DFT results

Within r²SCAN, amorphous Ca0.68Zr0.2B0.07P0.05 (remark: a learned potential made the glass; the alloy has partly unmixed; not converged) is found to have a Seebeck coefficient S at 300 K of 0.3 μV K⁻¹.

Within r²SCAN, amorphous Ni0.54Zr0.19Si0.27 (remark: a learned potential made the glass; not converged) is found to have a Seebeck coefficient S at 300 K of 4.0 μV K⁻¹.

amorphous Ni55Zr26N10W9 was studied in r²SCAN (remark: a learned potential made the glass; not converged), where its Seebeck coefficient S at 300 K equals -0.4 μV K⁻¹.

Within r²SCAN, amorphous Mo40Al23Y20Zr17 (remark: a learned potential made the glass; not converged) is found to have a Seebeck coefficient S at 300 K of 2.6 μV K⁻¹.

amorphous Zr63Ta37 was studied in r²SCAN (remark: a learned potential made the glass; some cells are partly ordered; not converged), where its Seebeck coefficient S at 300 K equals 4.8 μV K⁻¹.

Within r²SCAN, amorphous Zr0.51Mo0.49 (remark: a learned potential made the glass; not converged) is found to have a Seebeck coefficient S at 300 K of 3.2 μV K⁻¹.

Within r²SCAN, amorphous W–Ni–P (50 at.% W, 25 at.% Ni and 25 at.% P) (remark: a learned potential made the glass; not converged) is found to have a Seebeck coefficient S at 300 K of 0.2 μV K⁻¹.

amorphous W0.49Zn0.29Al0.22 was studied in r²SCAN (remark: a learned potential made the glass; some cells are partly ordered; not converged), where its Seebeck coefficient S at 300 K equals -1.8 μV K⁻¹.

Within r²SCAN, amorphous W0.64Mo0.36 (remark: a learned potential made the glass; some cells are partly ordered; not converged) is found to have a Seebeck coefficient S at 300 K of -1.3 μV K⁻¹.

amorphous Ti0.55Si0.2N0.25 was studied in r²SCAN (remark: a learned potential made the glass; not converged), where its Seebeck coefficient S at 300 K equals -2.6 μV K⁻¹.

amorphous Ni0.44Pt0.31B0.18P0.07 was studied in r²SCAN (remark: a learned potential made the glass; not converged), where its Seebeck coefficient S at 300 K equals -0.4 μV K⁻¹.

amorphous Pd–Cu–Ni–P (40 at.% Pd, 20 at.% Cu, 20 at.% Ni and 20 at.% P) was studied in r²SCAN (remark: a learned potential made the glass; not converged), where its Seebeck coefficient S at 300 K equals -0.5 μV K⁻¹.

amorphous Zr78Ni22 was studied in r²SCAN (remark: a learned potential made the glass; not converged), where its Seebeck coefficient S at 300 K equals 0.0 μV K⁻¹.

Within r²SCAN, amorphous Ni0.64Al0.2P0.16 (remark: a learned potential made the glass; not converged) is found to have a Seebeck coefficient S at 300 K of 3.9 μV K⁻¹.

Within r²SCAN, amorphous W–Ta–B (50 at.% W, 10 at.% Ta and 40 at.% B) (remark: a learned potential made the glass; not converged) is found to have a Seebeck coefficient S at 300 K of -2.6 μV K⁻¹.

Within r²SCAN, amorphous Zr0.65Au0.13Ni0.12Si0.1 (remark: a learned potential made the glass; not converged) is found to have a Seebeck coefficient S at 300 K of 4.7 μV K⁻¹.

amorphous Mg0.56Cu0.23P0.21 was studied in r²SCAN (remark: a learned potential made the glass; the alloy has partly unmixed; not converged), where its Seebeck coefficient S at 300 K equals 11.4 μV K⁻¹.

Within r²SCAN, amorphous Ni0.5Ti0.28B0.22 (remark: a learned potential made the glass; not converged) is found to have a Seebeck coefficient S at 300 K of 0.8 μV K⁻¹.

amorphous Ni0.41Cu0.24Al0.23P0.12 was studied in r²SCAN (remark: a learned potential made the glass; not converged), where its Seebeck coefficient S at 300 K equals 1.6 μV K⁻¹.

Within r²SCAN, amorphous Zr0.51Ta0.19Cu0.1P0.2 (remark: a learned potential made the glass; not converged) is found to have a Seebeck coefficient S at 300 K of 1.1 μV K⁻¹.

amorphous W0.76Ni0.24 was studied in r²SCAN (remark: a learned potential made the glass; some cells are partly ordered; not converged), where its Seebeck coefficient S at 300 K equals 0.9 μV K⁻¹.

Within r²SCAN, amorphous Ni0.5W0.1Ta0.06B0.34 (remark: a learned potential made the glass; not converged) is found to have a Seebeck coefficient S at 300 K of 6.1 μV K⁻¹.

amorphous Ta60Hf35N5 was studied in r²SCAN (remark: a learned potential made the glass; some cells are partly ordered; not converged), where its Seebeck coefficient S at 300 K equals 2.3 μV K⁻¹.

Within r²SCAN, amorphous Zr0.61W0.39 (remark: a learned potential made the glass; some cells are partly ordered; not converged) is found to have a Seebeck coefficient S at 300 K of 4.1 μV K⁻¹.